First-principles data

One impact of a neutral 14.3 eV Xe atom on clean Pt(111) surface (incident at 45° from the normal, on a line that passes 0.70 Å from Pt at the top and 1.57 Å from Pt at the top, slab at 0 K, depths below the host's highest atom, negative above it) was studied in r²SCAN molecular dynamics (remark: one trajectory, not a mean), where its potential energy change at 90.5 fs equals 6.99 eV, its potential energy change at 94.6 fs equals 7.42 eV, its potential energy change at 141.6 fs equals 4.70 eV, its potential energy change at 187.1 fs equals 5.28 eV, its potential energy change at 209.8 fs equals 5.07 eV and its potential energy change at 255.5 fs equals 5.15 eV.

The recoil ejection of SiF2 from the surface of Si(100)-(2×1):H surface (initially one H per dimer atom) with HF added at a coverage of 1.7 nm⁻² (kick along the outward normal to the group SiF2 as a whole, which has 2 Si-Si bonds to the surface and whose Si lies 1.38 Å below the highest atom, 1.18 nm² cell at 0 K, one trajectory after a recoil of 5.86 eV) was studied in r²SCAN molecular dynamics, where its potential energy change at 13.3 fs equals 0.83 eV, its potential energy change at 26.8 fs equals 2.05 eV, its potential energy change at 46.3 fs equals 3.57 eV, its potential energy change at 77.8 fs equals 4.75 eV, its potential energy change at 136.3 fs equals 4.53 eV and its potential energy change at 200.8 fs equals 4.73 eV.

One impact of a neutral 25 eV Ar atom on rearranged form of amorphous SiO2 with F (incident along the normal, on a line that passes 0.56 Å from F 1.4 Å below the top and 0.92 Å from Si 2.3 Å below the top, slab at 0 K, depths below the host's highest atom, negative above it) was studied in r²SCAN molecular dynamics (remark: the total energy wasn't well conserved; one trajectory, not a mean; a learned potential made the glass), where its potential energy change at 1.2 fs equals -0.02 eV, its potential energy change at 7.1 fs equals 0.13 eV, its potential energy change at 13.1 fs equals 1.95 eV, its potential energy change at 19.8 fs equals 8.56 eV, its potential energy change at 30.8 fs equals 5.44 eV and its potential energy change at 48 fs equals 9.64 eV.